According to r²SCAN+rVV10, perovskite CaZrO3 ((001) film at -3% biaxial strain, space group P21/m) (remark: not checked against measurements) has a strain energy relative to the unstrained cell of 121.6 meV per formula unit and a mean of the two in-plane principal stresses (tension taken as positive) of -10.4 GPa. According to HSE, Ba_Ge in α-GeTe (remark: this method missed its lab check) has an only thermodynamically stable charge state of 0.00 e. According to scalar-relativistic r²SCAN, the Al–Ni pair (neutral atoms, isolated) (lowest electronic state found, interaction energy divided by the bare nuclear Coulomb repulsion) (remark: not checked against measurements) has a Coulomb screening factor for atoms 1.8 Å apart of -0.000457 and a Coulomb screening factor for atoms 2 Å apart of -0.000771. At the rev-vdW-DF2 level, H* on Ru(0001) with 6.9 pre-adsorbed Cl* per nm² (periodic surface cell of 1.02 square nanometres) shows a net Bader charge of the adsorbate of -0.22 e, a change in surface work function after adsorption of -0.05 eV and a highest harmonic wavenumber of the adsorbate of 1149 cm⁻¹.